DFT results

ordered GeS₁.₅Se₀.₅, nanosheet by HSE06@PBE (remark: doubtful: the step to a band edge, which was taken from another method's bands, may not hold here) => E_vac − E_CBM 5.41 eV
antifluorite magnesium silicide, on the lattice of Mg2Ge by DFT-PBE => average distance from each atom to its closest neighbor 2.780 Å, avg. NN distance at the Si site (8 neighbors) 2.780 Å
rhombohedral PdAu in #166, +1% biaxial strain in the (0001) plane, other dimensions held by EAM (force field) => E_strain 3.662 meV per atom, mean biaxial stress (tension positive) 3.599 GPa
zinc-blende SiGe in F-43m by DFT-PBE => a-axis length 5.613 Å, D_calc 3.784 g/cm³, average distance from each atom to its closest neighbor 2.430 Å, distance from silicon to the closest atom in its first coordination shell 2.430 Å, maximum distance from Si to its first-shell neighbors 2.430 Å